[DFT-r2SCAN] orthorhombic hafnium nickel germanide (HfNiGe) (Pnma): ΔEf = -0.77 eV per atom
[r2SCANh] triclinic ordered AgIn₀.₁₂₅Ga₀.₈₇₅O₂ (P1): ΔEf = -1.31 eV per atom
[DFT-r2SCAN] tetragonal calcium platinum mercury phosphide (Ca₂Pt₇HgP₃) (I4̄m2): ΔEf = -0.84 eV per atom
[DFT-r2SCAN] orthorhombic vanadium germanide (V₅Ge₄) (P2₁2₁2₁): ΔEf = -0.30 eV per atom
[r2SCAN+rVV10] hexagonal indium molybdenum sulfide (InMo₃S₃) (P6₃/m): ΔEf = -0.61 eV per atom
[DFT-r2SCAN] monoclinic iron gallium germanide (Fe₃Ga₂Ge₄) (Cm), treated as non-magnetic: ΔEf = 0.17 eV per atom
[DFT-r2SCAN] orthorhombic hafnium gallium nitride (Hf₄GaN₂) (Cmcm): ΔEf = -1.30 eV per atom
[r2SCANh] Lu7YTa8O32 (C2): ΔEf = -3.55 eV per atom
[DFT-r2SCAN] rhombohedral Nb-Zn compound Nb₇Zn₆ (R3̄m): ΔEf = -0.13 eV per atom
[r2SCAN+rVV10] rock-salt LaS (Fm-3m): ΔEf = -2.47 eV per atom; vs experiment: formation enthalpy = -456 kJ/mol (298 K)
[DFT-r2SCAN] tetragonal Mg-Hg-Ga compound Mg₄Hg₃Ga (P4/mmm): ΔEf = -0.20 eV per atom
[r2SCAN+rVV10] tetragonal titanium selenide (Ti₂Se) (P4/nmm), treated as non-magnetic: ΔEf = -0.86 eV per atom